Calculated properties

WSi2C3, (010) film, about 14 Å thick (on the ordered crystal's own axes), with Sn for the outermost C by DFT-PBEsol => average nearest-neighbour interatomic distance 1.994 Å, geometric thickness (center to center of the outermost atoms) 15.64 Å, nearest-neighbour distance from a substitution site to the rest of the slab 2.708 Å
Zr₂Al₃ (Fdd2), point defect In_Al (10-fold site), 1 in 18 by DFT-r2SCAN => density of electronic states g(E) within roughly 0.4 eV on either side of the Fermi level 0.524 states/eV per atom
Ti5CrRh4 (P4/mmm) by DFT-HSE06 => density of electronic states g(E) within roughly 0.2 eV on either side of the Fermi level 0.410 states/eV per atom
SrAu3 (R-3m), (11-20) surface, 4.7 Å film by DFT-r2SCAN => surface energy per unit area 0.76 J m-2
Au₄GaSnSb₂ (I4/mmm), point defect Sb_Au[0] (next to 1 Ga, 4 Sb and 1 Sn), 32-atom cell, from the pure elements by SCAN+rVV10 (remark: doubtful: it includes the strain energy of another functional's geometry) => defect formation energy 0.17 eV
CaMg₈Y₃ (P3m1), point defect Ti_Y (next to 3 Ca, 12 Mg and 1 Y), 1 in 9 by PET-OMat-S (machine-learned potential) => substitution energy E_sub 1.57 eV
Mo₅Pt₄ (I4/mmm) by r2SCAN+SOC => density of electronic states g(E) within roughly 0.4 eV on either side of the Fermi level 0.793 states/eV per atom
LiAlO2 (I41/amd), (110) surface, 5.5 Å film by DFT (LDA) => EA 2.41 eV